Simulation summary

PBE0-D3(BJ)//ωB97X-D3(BJ) gives electron ionization of gaseous RuCl2(OH) with neutral loss of RuCl2 to leave OH⁺ and 2 free electrons (remark: not checked against measurements; a ground state's spin is unsure) a reaction threshold energy from thermochemistry at 0 K of 15.40 eV.

PBEsol + defect scattering theory gives interstitial F in NiSi [Pnma] (remark: not checked against measurements; a host atom left its site as it relaxed) a direction-averaged residual resistivity per atomic percent in the dilute limit of 17.5 μΩ cm per at.%.

HSE06-D3(BJ)//r²SCAN+rVV10 gives the reaction O-H* + Si(OMe)4 → O-Si(OMe)3* + MeOH (first ligand exchange) on amorphous SiO2 with 4.1 OH groups per square nanometer (1.45 nm² supercell) (remark: r2SCAN+rVV10 missed its lab check on barriers; a higher saddle may lie on the way; one patch of a glass that a learned potential made) an activation barrier relative to the adsorbed state of 1.49 eV, an apparent activation energy (TS relative to the separated reactants) of 0.12 eV and an activation energy of the reverse reaction starting from the adsorbed products of 1.00 eV.

LAK + Boltzmann transport predicts that fcc Al(111) roughened by a two-layer-high mound of about one monolayer of its own atoms (slab supercell with a 111 Å² surface area per side) (remark: the same calculation in r2SCAN missed its lab check) has a diffusivity of surface scattering, 1 - p (0 if perfectly specular) of 1.004 and a slope of film resistivity versus inverse thickness per surface, thick-film limit of 9.71 μΩ cm nm.

transition-state theory on optB88-vdW//r²SCAN+rVV10 gives the reaction Ru(tmm)(CO)3 → Ru(tmm)(CO)2* + CO* (Ru(tmm)(CO)3 = tricarbonyl(trimethylenemethane)ruthenium) at a full inhibitor layer of (dimethylamino)trimethylsilane (bound by SiMe3(NMe2) → SiC3H9* + C2H6N*; 1.3 per nm²) on bare C54-TiSi2(001) (1.57 nm² cell, gas at 10 Pa) (remark: not checked against measurements; from a constrained structure, not a true saddle; the inhibitors move aside, over an unknown barrier; the product can fall back, so it assumes a further step that takes 1 s; the slab has a lower form; with estimated vibrations) a log10(r_net / s⁻¹) per site at 150 °C, competing reactions neglected of -3.7, a log10(r_net / s⁻¹) per site at 250 °C, competing reactions neglected of -5.9 and a log10(r_net / s⁻¹) per site at 350 °C, competing reactions neglected of -7.4.

r²SCAN+rVV10 predicts that a LaNiO3/t-PbZr0.5Ti0.5O3 (P4mm)/LaNiO3 (001) junction with NiO2-terminated electrodes at zero bias (short circuit) (17 cation planes thick, ending in PbO, ordered alloy, cubic perovskite LaNiO3 strained to fit the film, abrupt single-domain model, at the interface that the polarization points toward) (remark: not checked against measurements; the electrode is strained by up to 5.1%) has an areal density of contacts between oxygen in the film and nickel in the electrode of 6.3 per nm², a minimum distance between O in the film and Ni in the electrode of 1.88 Å, a mean contact distance d(O_film–Ni_electrode) of 1.93 Å, an areal density of contacts between lead in the film and nickel in the electrode of 25.2 per nm², a minimum distance between Pb in the film and Ni in the electrode of 3.21 Å and a mean contact distance d(Pb_film–Ni_electrode) of 3.22 Å.

r²SCAN gives an O atom (bonded to 2 In, 1 Ga and 1 Zn at 1.89 to 2.28 Å) in amorphous In-Ga-Zn oxide (In:Ga:Zn = 4:1:1) (defect-free, quenched sample 4) (remark: such values missed their lab check; a learned potential made the glass) a ¹⁷O quadrupolar coupling constant C_Q of 3.43 MHz and a η (EFG) of 0.10.

LDA gives wurtzite-type AlN with beryllium substituted on 4.17% and silicon on 4.17% of the cation sites (zero external stress, random alloy modelled by one Al44Be2Si2N48 SQS) an ε⊥(0) relative to c at fixed strain of 8.23 and a low-frequency dielectric constant for E ∥ c, clamped cell of 9.72.

PBEsol gives tetragonal (P42/nmc) HfO2 with Ce on 6.25% of the cation sites (clamped to the polar phase's (001) plane at -3% biaxial strain, in its own lowest orientation, one quasi-random Hf30Ce2O64 cell) (remark: not checked against measurements) a mean high-frequency relative permittivity of 5.36.

HSE06+rVV10 on r²SCAN+rVV10 geometries predicts that free-standing defect-free h-BN monolayer with one Al adatom, at 4% biaxial tensile strain (adsorption configuration, supercell of 72 atoms excluding the adatom) has a highest occupied molecular orbital (HOMO) energy with respect to the vacuum on the atom's side of the sheet of -3.61 eV and a lowest unoccupied eigenvalue aligned to the electrostatic vacuum potential on the atom's side of -2.30 eV.

r²SCAN+rVV10 on r²SCAN geometries gives an isolated Cu atom dissolved in a-SiOₓ of composition x = 1.5 (charge +1, Fermi level at the gap centre, ⟨lowest-energy site⟩ averaged over the simulation cells) (remark: not checked against measurements; the glass is a bond-switching model; the glass settled further in some cells) a solution energy referenced to bulk Cu of 2.37 eV and an E_sol (ref. free Cu atom) of -1.76 eV.

r²SCAN ΔSCF gives an aluminum monovacancy complexed with a boron atom occupying an aluminum lattice site (V_Al–B_Al) in wurtzite aluminium nitride [P6_3mc] (charge -3, atom: N with 3 Al at 1.78 to 1.79 Å, 2.1 Å from the defect) (remark: such values missed their lab check) a N 1s BE shift vs. pristine crystal of -3.07 eV, an initial-state contribution to the N 1s core-level shift relative to the perfect crystal of -2.99 eV and a final-state term of the N 1s CLS (referenced to the defect-free bulk) of -0.08 eV.

PBEsol gives Pb-doped monoclinic HfO2 (P21/c) with Pb on 9.38% of cation sites and charge-compensating vacancies on 4.69% of O sites (zero external stress, random alloy modelled by one Hf29Pb3O61 SQS) (remark: not checked against measurements) a mean high-frequency relative permittivity of 5.24.

r²SCAN with semicore states predicts that an In atom (bonded to 6 O at 2.13 to 2.21 Å) in amorphous mixed oxide of indium, gallium and zinc in the atomic proportions 2:1:1 (non-defective cell, melt-quench realization 5) (remark: such values missed their lab check, which had only other elements; a learned potential made the glass) has a ¹¹⁵In quadrupolar coupling constant C_Q of -89 MHz.

r²SCAN+rVV10//rev-vdW-DF2 gives the reaction BN* → B* + N* on Ru/Si-terminated CsCl-type RuSi(110) (remark: the same calculation in rev-vdW-DF2 missed its lab check; the surface itself rearranges; only an estimate, as no saddle converged) an ETS − EIS, with the adsorbed reactant as initial state of 1.55 eV.

PBE0-D3(BJ) gives the gas-phase reaction cyclo[C(CH3)CH2CH2CH2CH2CH] → cyclo[C(CH3)CH2CH2CH2CHCH] + H (remark: not checked against measurements) a ΔH_298K of reaction of 328.7 kJ/mol and a reaction entropy change, ΔSr, at 298 K and 1 bar of 122 J/(mol K).

r²SCAN predicts that Si3Ge:Sb (P-4m2, 12.5% of Ge sites, [Sb] = 1.5×10²¹ cm⁻³) (periodically doped ordered alloy, neutral impurities, r2SCAN cell parameters from before doping, excluding SOC) (remark: the same calculation in HSE06 missed its lab check) has a calculated host band gap change from the same number of free electrons alone (jellium countercharge, no dopant atoms) of -0.006 eV.

PBEsol ΔSCF on r²SCAN+rVV10 geometries gives a C atom (in C8H24N4Ta; bonded to 3 H and N; one of 8 alike) of the adsorbed product of the step N-H* + Ta(NMe2)5 → N-Ta(NMe2)4* + HNMe2 on β-Si3N4(0001) with 6.0 NH2 and 6.0 NH per nm² (coverage 0.67 per nm²) (remark: its lab check passed, but had no case like this; the product may have lower forms) a binding energy Eb of the carbon 1s level with respect to the vacuum level of the surface without adsorbates (calibrated to one measured line) of 289.40 eV.

ωB97M-V without VV10//ωB97X-D3(BJ) gives gaseous CH2SiMe3 (name: trimethylsilylmethyl radical) (remark: not checked against measurements) a rotationally averaged electronic polarisability in the static limit of 11.6 Å³.

r²SCAN predicts that C_i at the asymmetric Σ27 GB of fcc Rh, (1 -4 1)/(-11 -4 5), θ = 35.4° (site ranked 67 of 129 by stability with a machine-learned interatomic potential (1 = most stable), 1.09 solute atoms/nm²) has a shortest C–Rh interatomic distance of 1.96 Å, a QTAIM (Bader) atomic charge of the C solute of -0.60 e and a Voronoi cell volume of the C solute of 8.1 Å³.

a collision-limit estimate on r²SCAN-D4//PBE0-D3(BJ) gives the gas-phase reaction Al(NHtBu)3 → Al(NHtBu)2 + NHtBu (remark: not checked against measurements) a log10 of the upper limit to the high-pressure-limit rate constant (s⁻¹) at 200 °C of -20.9, a log10 of the upper limit to the high-pressure-limit rate constant (s⁻¹) at 300 °C of -13.5 and a log10 of the upper limit to the high-pressure-limit rate constant (s⁻¹) at 400 °C of -8.3.

r²SCAN + spin-orbit coupling gives GeSbZr [P4/nmm] (relaxed using the r2SCAN functional) an a-axis ρ₀λ figure of merit in the constant-mean-free-path approximation of 14.1 ×10⁻¹⁶ Ω m², a ρ₀λ product along c (constant mean free path approximation) of 59.9 ×10⁻¹⁶ Ω m² and a ρλ product (constant mean free path, from the direction-averaged conductivity) of 18.9 ×10⁻¹⁶ Ω m².

LAK on r²SCAN geometries predicts that an In atom (with a share of the trapped electrons; neighbours O at 2.02, 2.21 and 2.32 Å; nearest metal Zn at 2.43 Å; 2.98 Å from the defect) at an O vacancy holding one H (charge -1; as H on metal; the missing O was bonded to 3 In and 1 Ga; nearest metals Ga at 1.9 Å, In at 2.6 Å, In at 2.7 Å, In at 3.1 Å and Ga at 3.2 Å) in underdense amorphous InGaZnO4 of density 5.53 g/cm³ (remark: such values missed their lab check, which had only other elements; a learned potential made the glass; metals trap two of the electrons, and in HSE06 such forms are almost never as stable as charge +1; includes a lasting rearrangement of the glass) has a ¹¹⁵In quadrupolar coupling constant C_Q of -579 MHz and a η (EFG) of 0.17.

r²SCAN+rVV10//rev-vdW-DF2 predicts that CO on (010)-oriented ScSi with a mixed Sc/Si terminating layer (crystal axes chosen so that c < a < b) (remark: the same calculation in rev-vdW-DF2 missed its lab check; the program warned about an electronic state) has an E_ads (negative if bound) of -1.74 eV and a ΔEf (vs. CH4(g), H2O(g), H2(g)) of 1.33 eV.